rev-vdW-DF2 predicts that Ti(N(CH3)2)Cl adsorbed on Si-terminated C54-TiSi2(111) has a Bader net charge Q_ads of 0.05 e, an adsorbate-induced work function change, one adsorbate per 1.36 nm² of -0.17 eV and an upper end of the adsorbate's harmonic vibrational spectrum of 3015 cm⁻¹.